First-principles data

## Ru2AsO in Pmm2
DFT-LDA results
density of states within about 0.2 eV of the Fermi level: 1.127 states/eV per atom
mean Fermi velocity: 2.250 10⁵ m/s

## PtMoSe4 in No. 164
optB88-vdW results
remark: doubtful: the average over energy may be far from the value at the Fermi level itself, and can even change the other way
density of states within about 0.2 eV of the Fermi level: 0.270 states/eV per atom